rev-vdW-DF2//r2SCAN+rVV10 predicts that the removal of one surface atom as H2O(g) on hydroxylated wurtzite ZnO(0001) carrying 5.6 μ-OH per nm², after 7.4 HF per nm² were adsorbed (surface area of 1.08 nm² per cell) (remark: not checked against measurements; a rebuilt layer, which a real surface needn't reach; an upper bound; the polar slab has an unscreened field) has an energy cost of removal at the easiest site found, with any ligands abstracted from the surface of 0.74 eV.

RPBE//r2SCAN+rVV10 gives the removal of one surface atom as SiF3(g) on mono-H-terminated Si(100)-(2×1) (one H bonded to each dimer atom) following adsorption of 2.5 HF per nm² (surface area of 1.18 nm² per cell) (remark: not checked against measurements; a rebuilt layer, which a real surface needn't reach; an upper bound) an energy cost of removal at the easiest site found, with any ligands abstracted from the surface of 1.89 eV.

RPBE//r2SCAN+rVV10 predicts that the removal of one surface atom as TiF4(g) on F-substituted anatase TiO<sub>2</sub>(101), with 7.8 O/nm² of the initially bare surface replaced by 2 F per O (surface area of 1.16 nm² per cell) (remark: not checked against measurements; a rebuilt layer, which a real surface needn't reach; an upper bound) has an energy cost of removal at the easiest site found, with any ligands abstracted from the surface of 0.00 eV.

r2SCAN+rVV10 gives the removal of one surface atom as CuH(g) on Cu(111) surface carrying 9.1 adsorbed hydrogen atoms per nm², with no termination before adsorption (surface area of 0.66 nm² per cell) (remark: not checked against measurements; an upper bound) an energy cost of removal at the easiest site found, with any ligands abstracted from the surface of 4.43 eV.

rev-vdW-DF2//r2SCAN+rVV10 predicts that the removal of one surface atom as SiF4(g) on initially clean, siloxane-terminated α-quartz SiO<sub>2</sub>(0001) with 3.5 O/nm² replaced by F (2 F per O) (surface area of 1.44 nm² per cell) (remark: not checked against measurements; a rebuilt layer, which a real surface needn't reach; an upper bound) has an energy cost of removal at the easiest site found, with any ligands abstracted from the surface of 6.90 eV.

HSE06//r2SCAN+rVV10 predicts that the removal of one surface atom as NH3(g) on initially bare AlN(10-10) surface at HF coverage of 4.3 nm⁻² (surface area of 0.93 nm² per cell) (remark: not checked against measurements; an upper bound) has an energy cost of removal at the easiest site found, with any ligands abstracted from the surface of 6.28 eV.

r2SCAN+rVV10 gives the removal of one surface atom as GaF3(g) on initially bare amorphous InGaZnO4, after replacing 6.0 O per nm² by 2 F each (1.16 nm² cell) (remark: not checked against measurements; an upper bound; one patch of a glass that a learned potential made) an energy cost of removal at the easiest site found, with any ligands abstracted from the surface of 4.63 eV.

HSE06//r2SCAN+rVV10 gives the removal of one surface atom as SiH2Cl(g) on 4H-SiC(0001), with one H on each top Si atom, after adsorbing 3.1 HCl per nm² (0.98 nm² cell) (remark: not checked against measurements; a rebuilt layer, which a real surface needn't reach; an upper bound; on the hexagonally stacked one of this polytype's two terraces) an energy cost of removal at the easiest site found, with any ligands abstracted from the surface of 2.62 eV.

r2SCAN+rVV10 gives the removal of one surface atom as TiO2(g) on O-exchanged, initially bare TiN(100) (8.4 N nm⁻² replaced) (surface area of 0.71 nm² per cell) (remark: not checked against measurements; an upper bound; r2SCAN+rVV10's magnetism here may be an artefact) an energy cost of removal at the easiest site found, with any ligands abstracted from the surface of 10.16 eV.

r2SCAN+rVV10 gives the removal of one surface atom as H2O(g) on restructured bare (010) surface of β-Ga<sub>2</sub>O<sub>3</sub> following adsorption of 10.2 hydrogen atoms per square nanometer (surface area of 1.37 nm² per cell) (remark: not checked against measurements; a rebuilt layer, which a real surface needn't reach; an upper bound) an energy cost of removal at the easiest site found, with any ligands abstracted from the surface of 2.01 eV.

r2SCAN+rVV10 predicts that the removal of one surface atom as CF2(g) on F-covered diamond(100) at 15.8 F atoms/nm², starting from the clean (2×1) symmetric-dimer surface (surface area of 1.01 nm² per cell) (remark: not checked against measurements; an upper bound; r2SCAN+rVV10's magnetism here may be an artefact) has an energy cost of removal at the easiest site found, with any ligands abstracted from the surface of 7.65 eV.

r2SCAN+rVV10 gives the removal of one surface atom as Ge(g) on bare Si0.5Ge0.5(100), with buckled dimers (p(2×2)) (1.23 nm² cell) (remark: not checked against measurements; an upper bound; one random arrangement of the alloy) an energy cost of removal at the easiest site found, with any ligands abstracted from the surface of 5.24 eV.